Computed values

dimer-reconstructed Si(100)-(2×1) surface with each dimer atom capped by one F, etch step (*Ge)2SiF2 → the surface without it + SiF2(g) (SiF2 leaving; once the site has reacted with 1 F2; Ge in place of two of the site's Si neighbours), 1.18 nm² supercell
functional: HSE06-D3(BJ)//r²SCAN+rVV10 with a ωB97M-V cluster correction
remark: not checked against measurements
reaction energy (to the adsorbed products, before desorption): 2.28 eV

amorphous Al2O3 with 7.2 OH per nm², reaction [C2H2N3]H* + MoCl5 → [C2H2N3]MoCl4* + HCl at a full inhibitor layer of 1,2,4-triazole (bound by triazole + OH* → C2H2N3* + H2O; 2.7 per nm²), less one molecule per cell,, 1.11 nm² cell
functional: r²SCAN+rVV10
remark: not checked against measurements; one patch of a glass that a learned potential made; the slab has a lower form
reaction energy (from the separated reactants to the separated products): 1.08 eV

amorphous HfO2 with 6.7 OH per nm², reaction Hf(NMe2)4 → HfC8H24N4(H)* (in which the surface's O-H bond parts, with what it took from the surface in brackets; Hf(NMe2)4 = tetrakis(dimethylamido)hafnium) at a full inhibitor layer of 1,3-dimethylimidazol-2-ylidene (bound by IMe + H* → C5H9N2*; 0.8 per nm²), 1.19 nm² cell
functional: optB88-vdW//r²SCAN+rVV10
remark: not checked against measurements; one patch of a glass that a learned potential made; other bonds change too
reaction energy (from the separated reactants to the adsorbed products): -2.54 eV

AlHI2(ads) → AlI2(ads) + H(ads) on Al-terminated θ-phase CuAl2(001)
functional: RPBE//rev-vdW-DF2
remark: this method puts whole depositions too far uphill
reaction energy (each species adsorbed separately): 0.04 eV

elementary step CH2C* + O* → CHC* + OH* on Ru(10-11)
functional: optB88-vdW//rev-vdW-DF2
remark: not checked against measurements
reaction energy (each species adsorbed separately): 0.35 eV

SiI3CH2CHCH2 dissociation into CH2CHCH2 and SiI3 on the Ni-terminated (100) surface of δ-Ni2Si (lattice axes b < a < c)
functional: RPBE//rev-vdW-DF2
remark: not checked against measurements
reaction energy (each species adsorbed separately): -1.14 eV

reaction MoHCp2* → MoH(Cp)* + (Cp)* on Si-terminated Mo3Si(110)
functional: rev-vdW-DF2
remark: this method puts whole depositions too far uphill
reaction energy (each species adsorbed separately): -1.16 eV

Si(001)-(2×1) with spectator H adatoms and a single C atom in the closest equivalent top-layer site without a direct bond to the reaction site, reaction Cl* + H* → HCl(g) (recombinative desorption) at the two atoms of one dimer (Si-Cl and Si-H), 2.36 nm² supercell
functional: rev-vdW-DF2//r²SCAN+rVV10
remark: not checked against measurements
reaction energy (to the separated products): 2.79 eV
reaction energy (to the adsorbed products, before desorption): 2.53 eV
desorption energy of the gaseous product: 0.26 eV